First-principles data

formula & system & theory & remark & result \\
\hline
amorphous HfF4 & ligand transfer F* + AlH(CH3)2 → H* + AlF(CH3)2, which hands H to a top Hf atom (originally bonded to 6 F), 1.39 nm² cell & r2SCAN+rVV10 & one site of one small amorphous model & Bader charge of the reacting F atom at the transition state -0.76 e; Bader charge of the reacting Hf atom at the transition state 2.79 e; Bader charge of the reacting Al atom at the transition state 2.41 e; Bader charge of the reacting H atom at the transition state -0.58 e \\
Ni(111) with 1.2 F per nm² on its terrace & etch step *Ni + *F → NiF(g) (the Ni is an adatom, and takes F from the terrace), 0.83 nm² cell & r2SCAN+rVV10 & - & Bader charge of the reacting F atom at the transition state -0.73 e \\